Simulation summary

1. CoAl (#221), isolated 1.2 nm thick (110) slab, 6 atomic layers, with 8.9 N atoms/nm² adsorbed in an ordered layer on the top face: r2SCAN on rescaled PBEsol geometries (remark: this method missed its lab check on elements' work functions) (Φ_top + Φ_bottom)/2 5.26 eV
2. PtAl (#198), suspended 1.2 nm diameter [110]-oriented nanowire, 54 atoms per repeat, as Al27Pt27: r2SCAN (remark: this method missed its lab check on elements' work functions) Φ 4.66 eV
3. initially bare NiSi(010) surface (Pnma, shortest axis b) at an adsorbed Br coverage of 3.5 nm⁻², 1.13 nm² cell: r2SCAN+rVV10 (remark: a rebuilt layer, which a real surface needn't reach; the starting surface has a lower form) electron work function 5.18 eV, change in work function from the unmodified surface 0.39 eV
4. Ru₂Si (#62), isolated 0.62 nm thick (001) slab, 10 atomic layers, both faces Si-terminated and cut 0.24 Å above the next Ru layer: r2SCAN (remark: this method missed its lab check on elements' work functions) Φ 4.50 eV
5. pseudomorphic Re on Cu(110), 3 monolayers: r2SCAN+rVV10 surface work function 4.94 eV, shortest adlayer–Cu(substrate) interatomic distance, first adlayer 2.64 Å, Bader atomic charge averaged over the first layer 0.04 e, magnitude of the Hirshfeld spin moment per top-layer atom 0.00 μ_B, first moment of the top layer's d-projected DOS relative to E_F -0.95 eV
6. atomic Ir adlayer on iridium (211), 1.09 nm² cell: rev-vdW-DF2 work function of the adsorbate-covered surface at 16.4 per nm² 5.54 eV, average Bader charge per adsorbate at a coverage of 16.4 nm⁻² -0.04 e, work function of the adsorbate-covered surface at 18.3 per nm² 5.57 eV, average Bader charge per adsorbate at a coverage of 18.3 nm⁻² -0.03 e
7. pseudomorphic Co film on Pd(110), 2 monolayers: r2SCAN+rVV10 (remark: the slab's magnetism may be an artefact) surface work function 4.33 eV, shortest adlayer–Pd(substrate) interatomic distance, first adlayer 2.59 Å, Bader atomic charge averaged over the first layer 0.20 e, magnitude of the Hirshfeld spin moment per top-layer atom 2.09 μ_B, first moment of the top layer's d-projected DOS relative to E_F -1.67 eV
8. CuAl₂ (#140), isolated 0.8 nm thick (100) slab, 8 atomic layers, both faces Al-terminated and cut 1.09 Å above the next Al layer, with 3.5 F atoms/nm² adsorbed in an ordered layer on the top face: r2SCAN (remark: this method missed its lab check on elements' work functions) (Φ_top + Φ_bottom)/2 5.04 eV